Compound  Symmetry  Case  Theory  Result
LiSrBiTe  P4/nmm  -  r2SCAN+rVV10  smallest principal value of ħω_p 0.12 eV; fraction of incident solar radiation absorbed by a flat surface 48 %; LSPR quality factor −ε′/ε″ (λ = 633 nm) 0.00; R at 633 nm 53 %
tetragonal WOCl4  I4, tetragonal  -  the Bethe-Salpeter equation (on r2SCAN's bands)  energy of the lowest singlet exciton relative to the lowest triplet 838.0 meV; E_b^BSE (lowest singlet exciton) 1.163 eV
orthorhombic ordered Cs2Te0.5S2.5  Pmn21, orthorhombic  -  r2SCAN+rVV10  net magnetization 0.00 μB per atom
orthorhombic BeLiB4N5  Pbcm, orthorhombic  -  r2SCAN+rVV10  volume 9.0 Å³/atom
orthorhombic BiHf  Cmcm, orthorhombic  -  r2SCAN meta-GGA  fraction of incident solar radiation absorbed by a flat surface 48 %; LSPR quality factor −ε′/ε″ (λ = 250 nm) 0.18; R at 250 nm 51 %; T_vis (daylight, 10 nm thick film) 21 %; variation of reflectance R with polarisation at 250 nm 7 points; second-highest principal plasma energy divided by the highest 0.96
2H-CdI2  P-3m1, trigonal  -  r2SCAN meta-GGA  largest principal effective mass of holes 2.03 m₀; energy separation to the next band at the valence band maximum 0.23 eV; minimum interband spacing to the next-higher band over near-edge electron states 2.58 eV; minimum splitting between the top two valence bands near the VBM 0.00 eV; average in-plane electron effective mass (r2SCAN) 0.44 m₀
trigonal Zn2CsCl5  P31m, trigonal  -  r2SCAN+rVV10  hydrostatic piezoelectric strain constant 10.8 pC/N; minimum principal piezoelectric strain coefficient for a field along the polar axis -1.3 pC/N; maximum shear piezoelectric coefficient 14.7 pC/N; maximum thickness-shear electromechanical coupling coefficient k² 3.9 %
CaMg2Au  Cmcm  -  linear response in PBEsol  electron-phonon coupling parameter λ_el-ph 0.23
PbSn(OH)4  C2  gap: HSE06, wavelength: 589, thickness: 500  an independent-particle absorption spectrum (r2SCAN+rVV10, shifted to HSE06's gap)  theoretical offset of the absorption edge above E_g 0.04 eV; variation of the optical absorption onset with polarisation 0.35 eV; absorption coefficient at 589 nm 0.00 per μm; maximum theoretical power conversion efficiency (PCE) of a solar absorber layer 500 nm thick 0.0 %; refractive index at a wavelength of 589 nm 2.02; 589 nm birefringence 0.089
orthorhombic NbCoTe2  Cmce, orthorhombic  -  r2SCAN+rVV10  net magnetization 0.00 μB per atom
zinc-blende BN  -  -  r2SCAN+D4  lowest optic-mode frequency ω_opt,min 1051 cm⁻¹; ω_max(Γ) with LO–TO splitting 1309 cm⁻¹; total width of the hyperbolic bands 0 cm⁻¹
tetragonal TiPb3O6  P4bm, tetragonal  -  HSE06 hybrid DFT  theoretical E_g^dir 2.19 eV; theoretical band-gap energy (incl. SOC) 2.15 eV
tetragonal BeMgC  P4/nmm, tetragonal  -  r2SCAN, of the electrons alone  refraction index 2.809; birefringence magnitude 0.116
gamma''-Ni3Nb  -  compare: structure  PBE against the same structure  PBE energy above the lower-lying structure in the trial's report 7 meV/atom
rhombohedral Sn2BiTe2  R-3m, rhombohedral  -  r2SCAN, from the optical spectrum  free-carrier plasma energy 6.63 eV
orthorhombic CuSi2P3  Imm2, orthorhombic  -  r2SCAN meta-GGA  volume 17.9 Å³/atom